DFT results

With r²SCAN+rVV10, we obtain for a surface Ni atom (bonded to 6 Al and 4 Ni, and to Br of the adsorbate; 0.2 Å below the adsorbate-free surface's top heavy atom; one of 2 alike) beside reacted SiBr4 (split into Br3Si (on Al and Ni) and Br (on Al and Ni)) on bare NiAl(110) surface (coverage 1.08 × 10¹⁴ cm⁻²) (remark: other products may be lower) a shortest bond length Ni-Al of 2.39 Å, a longest bond length Ni-Al of 2.58 Å, a shortest bond length Ni-Ni of 2.78 Å, a longest bond length Ni-Ni of 2.88 Å and a bond length Ni-Br (to the adsorbate) of 2.55 Å.